Computed values

compound  system  theory  remark  result
cleavage of the Si–O bond of Si(CH3)2(OH)–OSiH3, a molecular model of a low-κ organosilicate dielectric, by a pair of HF molecules in water  3 further explicit waters, etchant at 1 mol/L, its parts already together, associative path  LC-ωPBE-D3(BJ)/SMD//B3LYP-D4  this method missed its lab check  ΔG of the reactant complex vs. separated reactants (25 °C) 24.6 kJ mol⁻¹; G(TS1) − ΣG(isolated reactants) at 25 °C (Si–F bond formation and 4 H transfers) 76.7 kJ mol⁻¹; Gibbs free energy of the intermediate (adduct) relative to the separated reactants at 25 °C 53.0 kJ mol⁻¹; free energy of the second transition state (Si–O bond breaking and 2 hydrogen transfers) with respect to the isolated reactants at 25 °C 78.5 kJ mol⁻¹; G(product complex) − G(separated reactants) at 25 °C 18.6 kJ mol⁻¹
the aqueous oxidation of the Si-Ge bond of Si(OH)2F-GeH3 (a cluster model of SiGe) by H2O2  3 further explicit waters, etchant at 1 mol/L, multistep oxidation  LC-ωPBE-D3(BJ)/SMD//B3LYP-D4  this method missed its lab check  ΔG of the reactant complex vs. separated reactants (25 °C) 19.0 kJ mol⁻¹; Gibbs free energy of the intermediate (adduct) relative to the separated reactants at 25 °C 60.6 kJ mol⁻¹; relative Gibbs energy of TS2 at 25 °C (forming Ge–O, breaking Si–Ge and O–O, transferring H, separated reactants = 0) 105.4 kJ mol⁻¹; G(product complex) − G(separated reactants) at 25 °C -451.2 kJ mol⁻¹
cleavage by aqueous HCl of the W–N bond in a WO2(OH)-NHWO2OH cluster modeling the oxidized surface of tungsten nitride  3 further explicit waters, etchant at 1 mol/L, its parts already together, a path on which the metal first binds the new group  LC-ωPBE-D3(BJ)/SMD//B3LYP-D4  this method missed its lab check; includes the metal's uptake of water; the metal may hold too few waters; forms with a further bridge, which can be much lower, were left out  ΔG of the reactant complex vs. separated reactants (25 °C) -54.0 kJ mol⁻¹; Gibbs free energy of the first transition state (W-Cl bond formation) relative to the separated reactants at 25 °C -33.8 kJ mol⁻¹; ΔG of the intermediate vs. separated reactants (bond intact, new ligand other than H2O on the metal, 25 °C) -67.2 kJ mol⁻¹; free energy of the second transition state (W–N bond breaking) relative to the isolated reactants at 25 °C -35.4 kJ mol⁻¹; G(product complex) − G(separated reactants) at 25 °C -110.5 kJ mol⁻¹
In–N bond cleavage in In(OH)2(H2O)-NHIn(OH)2(H2O) (a cluster model of InN) by HF in aqueous solution  3 further explicit waters, etchant at 1 mol/L, a path on which the metal first binds the new group  ωB97M-V/SMD//B3LYP-D4  this method missed its lab check; includes the metal's uptake of water; the metal may hold too few waters; forms with a further bridge, which can be much lower, were left out  ΔG of the reactant complex vs. separated reactants (25 °C) -65.5 kJ mol⁻¹; relative Gibbs energy of TS2 (In-N cleavage and H transfer, 25 °C, separated reactants = 0) -10.5 kJ mol⁻¹; G(product complex) − G(separated reactants) at 25 °C -82.5 kJ mol⁻¹
aqueous cleavage of the Si-O bond of Si(SiH3)3-OH (a cluster model of silicon) by OH⁻  3 further explicit waters, etchant at 1 mol/L, associative path  DLPNO-CCSD(T)/CBS//B3LYP-D4 plus ωB97M-V/SMD solvation  this method missed its lab check  ΔG of the reactant complex vs. separated reactants (25 °C) -21.6 kJ mol⁻¹; free energy of TS1 (Si–O formation with H transfer) relative to the isolated reactants at 25 °C 41.4 kJ mol⁻¹; Gibbs free energy of the intermediate (adduct) relative to the separated reactants at 25 °C 17.9 kJ mol⁻¹; free energy of the second transition state (Si–O bond breaking) relative to the isolated reactants at 25 °C 41.8 kJ mol⁻¹; G(product complex) − G(separated reactants) at 25 °C -18.2 kJ mol⁻¹
H3O⁺-assisted cleavage of the Sc–N bond by HF in water for the Sc(OH)F(H2O)-NHSc(OH)2(H2O) cluster model of ScN  3 further explicit waters, etchant at 1 mol/L, its parts already together, a path on which the metal first binds the new group  PBE0-D3(BJ)/SMD//B3LYP-D4  this method missed its lab check; includes the metal's uptake of water; the metal may hold too few waters; forms with a further bridge, which can be much lower, were left out  ΔG of the reactant complex vs. separated reactants (25 °C) -147.1 kJ mol⁻¹; Gibbs free energy of the first transition state (Sc-F bond formation) relative to the separated reactants at 25 °C -118.6 kJ mol⁻¹; ΔG of the intermediate vs. separated reactants (bond intact, new ligand other than H2O on the metal, 25 °C) -175.6 kJ mol⁻¹; relative Gibbs energy of TS2 (Sc-N cleavage and H transfer, 25 °C, separated reactants = 0) -128.7 kJ mol⁻¹; G(product complex) − G(separated reactants) at 25 °C -231.2 kJ mol⁻¹
Ga–N bond cleavage in Ga(OH)F(H2O)-NHGa(OH)2(H2O) (a cluster model of GaN) by HF in aqueous solution  3 further explicit waters, etchant at 1 mol/L, a path on which the metal first binds the new group  ωB97M-V/C-PCM//B3LYP-D4  this method missed its lab check; includes the metal's uptake of water; the metal may hold too few waters; forms with a further bridge, which can be much lower, were left out  ΔG of the reactant complex vs. separated reactants (25 °C) -4.6 kJ mol⁻¹; Gibbs free energy of the first transition state (Ga-F bond formation) relative to the separated reactants at 25 °C 2.0 kJ mol⁻¹; ΔG of the intermediate vs. separated reactants (bond intact, new ligand other than H2O on the metal, 25 °C) -39.9 kJ mol⁻¹; free energy of the second transition state (Ga–N bond breaking) relative to the isolated reactants at 25 °C 24.1 kJ mol⁻¹; G(product complex) − G(separated reactants) at 25 °C -37.2 kJ mol⁻¹
Si–O bond cleavage in SiF3-OSi(OH)3 (a cluster model of SiO2) by HF in aqueous solution  4 further explicit waters, etchant at 1 mol/L, associative path  r²SCAN-D4/SMD//B3LYP-D4  this method missed its lab check  ΔG of the reactant complex vs. separated reactants (25 °C) 5.8 kJ mol⁻¹; free energy of TS1 (Si–F formation with H transfer) relative to the isolated reactants at 25 °C 13.4 kJ mol⁻¹; Gibbs energy change from the separated reactants to the first intermediate (adduct) at 25 °C -18.2 kJ mol⁻¹; relative free energy of TS2 at 25 °C (Si-O bond formation, separated reactants taken as zero) 7.9 kJ mol⁻¹; Gibbs free energy change from the separated reactants to the second intermediate, an adduct, at 25 °C -3.6 kJ mol⁻¹; G(INT3, adduct) − G(separated reactants) at 25 °C -12.7 kJ mol⁻¹
aqueous cleavage of the Sn-O bond of Sn(CH3)(OH)2-OSn(OH)2CH3 (a cluster model of a tin-oxo resist) by Cl⁻  3 further explicit waters, etchant at 1 mol/L, a path on which the metal first binds the new group  PBE0-D3(BJ)/SMD//B3LYP-D4  this method missed its lab check; includes the metal's uptake of water; the metal may hold too few waters; forms with a further bridge, which can be much lower, were left out  ΔG of the reactant complex vs. separated reactants (25 °C) -0.8 kJ mol⁻¹; Gibbs free energy of the first transition state (Sn-Cl bond formation) relative to the separated reactants at 25 °C 8.1 kJ mol⁻¹; free energy of the second transition state (Sn–O bond breaking) relative to the isolated reactants at 25 °C 8.6 kJ mol⁻¹; G(product complex) − G(separated reactants) at 25 °C -7.7 kJ mol⁻¹
H3O⁺-assisted cleavage of the Al–O bond by HF in water for the AlF2(H2O)-OAl(OH)2(H2O) cluster model of Al2O3  3 further explicit waters, etchant at 1 mol/L, its parts already together, a path on which the metal first binds the new group  PBE0-D3(BJ)/SMD//B3LYP-D4  this method missed its lab check; includes the metal's uptake of water; the metal may hold too few waters; forms with a further bridge, which can be much lower, were left out  ΔG of the reactant complex vs. separated reactants (25 °C) -50.9 kJ mol⁻¹; Gibbs free energy of the first transition state (Al-F bond formation) relative to the separated reactants at 25 °C -42.0 kJ mol⁻¹; ΔG of the intermediate vs. separated reactants (bond intact, new ligand other than H2O on the metal, 25 °C) -79.3 kJ mol⁻¹; free energy of the second transition state (Al–O bond breaking) relative to the isolated reactants at 25 °C -48.0 kJ mol⁻¹; G(product complex) − G(separated reactants) at 25 °C -61.7 kJ mol⁻¹
aqueous cleavage of the Si-O bond of Si(OH)3-OC2H5 (a cluster model of deposited SiO2) by water (helped by H3PO4)  3 further explicit waters, etchant at 1 mol/L, associative path  PBE0-D3(BJ)/SMD//B3LYP-D4  this method missed its lab check  ΔG of the reactant complex vs. separated reactants (25 °C) 13.4 kJ mol⁻¹; Gibbs energy change from the separated reactants to the first intermediate (adduct) at 25 °C 67.3 kJ mol⁻¹; free energy of the hydrogen-transfer transition state TS2 with respect to the isolated reactants at 25 °C 63.0 kJ mol⁻¹; Gibbs free energy change from the separated reactants to the second intermediate, an adduct, at 25 °C 64.8 kJ mol⁻¹; G(product complex) − G(separated reactants) at 25 °C -0.4 kJ mol⁻¹
aqueous cleavage of the Si-As bond of SiF3-AsH2 (a cluster model of arsenic-doped silicon) by water  3 further explicit waters, in pure water, associative path  r²SCAN-D4/SMD//B3LYP-D4  this method missed its lab check  ΔG of the reactant complex vs. separated reactants (25 °C) 27.3 kJ mol⁻¹; Gibbs energy change from the separated reactants to the first intermediate (adduct) at 25 °C 9.4 kJ mol⁻¹; Gibbs free energy change from the separated reactants to the second intermediate, an adduct, at 25 °C 10.7 kJ mol⁻¹; ΔG‡(TS3) relative to separated reactants (Si–As scission + 2 H transfers, 25 °C) 36.6 kJ mol⁻¹; G(product complex) − G(separated reactants) at 25 °C -62.9 kJ mol⁻¹
the aqueous oxidation of the Ge-Ge bond of Ge(OGeH3)(GeH3)2-GeH3 (a cluster model of germanium under its native oxide) by HO2⁻  3 further explicit waters, etchant at 1 mol/L, multistep oxidation  r²SCAN-D4/SMD//B3LYP-D4  this method missed its lab check  ΔG of the reactant complex vs. separated reactants (25 °C) 14.7 kJ mol⁻¹; Gibbs free energy of the intermediate (adduct) relative to the separated reactants at 25 °C 15.9 kJ mol⁻¹; Gibbs energy at 25 °C of the 2nd TS (forming bond Ge–O, breaking bonds Ge–Ge and O–O) minus that of the separated reactants 33.1 kJ mol⁻¹; G(product complex) − G(separated reactants) at 25 °C -345.0 kJ mol⁻¹
Si(OSiH3)(OH)2–OSiH3 + H2O (aqueous Si–O cleavage, SiO2 cluster model)  6 further explicit waters, in pure water, associative path  r²SCAN-D4/SMD//B3LYP-D4  this method missed its lab check  ΔG of the reactant complex vs. separated reactants (25 °C) 2.7 kJ mol⁻¹; Gibbs energy change from the separated reactants to the first intermediate (adduct) at 25 °C 58.7 kJ mol⁻¹; free energy of the hydrogen-transfer transition state TS2 with respect to the isolated reactants at 25 °C 64.1 kJ mol⁻¹; Gibbs free energy change from the separated reactants to the second intermediate, an adduct, at 25 °C 65.0 kJ mol⁻¹; G(product complex) − G(separated reactants) at 25 °C 16.2 kJ mol⁻¹
aqueous cleavage of the Ge-O bond of Ge(GeH3)(OH)2-OGeH3 (a cluster model of germanium's native oxide) by F⁻  3 further explicit waters, etchant at 1 mol/L, associative path  r²SCAN-D4/SMD//B3LYP-D4  this method missed its lab check  ΔG of the reactant complex vs. separated reactants (25 °C) 18.5 kJ mol⁻¹; Gibbs free energy of the first transition state (Ge-F bond formation) relative to the separated reactants at 25 °C 39.1 kJ mol⁻¹; Gibbs free energy of the intermediate (adduct) relative to the separated reactants at 25 °C 26.3 kJ mol⁻¹; free energy of the second transition state (Ge–O bond breaking) relative to the isolated reactants at 25 °C 63.1 kJ mol⁻¹; G(product complex) − G(separated reactants) at 25 °C 31.3 kJ mol⁻¹
Sc(OH)2(H2O)–OSc(OH)2(H2O) + H2O (aqueous Sc–O cleavage, Sc2O3 cluster model)  3 further explicit waters, in pure water, hydrolysis  PBE0-D3(BJ)/SMD//B3LYP-D4  this method missed its lab check; includes the metal's uptake of water; the metal may hold too few waters; forms with a further bridge, which can be much lower, were left out  ΔG of the reactant complex vs. separated reactants (25 °C) -45.1 kJ mol⁻¹; ΔG‡ (Sc–O cleavage, 25 °C, vs. separated reactants) -16.8 kJ mol⁻¹; G(product complex) − G(separated reactants) at 25 °C -27.9 kJ mol⁻¹